compound & space group & method & net moment [μB per atom] \\
\hline
Cs2CuPdO4 & Amm2, orthorhombic & r2SCAN+U & 0.12 \\